Computed values

Within RPBE on rescaled PBEsol geometries, the surface step with line direction [1-10] on the (110) plane of iridium in #225 (no reconstruction, monolayer-high, from the (7 7 -1) vicinal surface with 13.4 Å wide terraces) (remark: rough, as it depends on the slab's thickness; such dipoles came out smaller than the few measured ones) is found to have a step dipole per period along the edge (positive values lower the work function) of -0.061 D.

Within LDA on rescaled PBEsol geometries, the step along [0-11] (that of faces tilted towards (100)) on the (211) surface of W in Im-3m (unreconstructed, one layer high, from the vicinal (833) surface with terraces 10.0 Å wide) (remark: such dipoles came out smaller than the few measured ones) is found to have a step dipole per period along the edge (positive values lower the work function) of 0.180 D.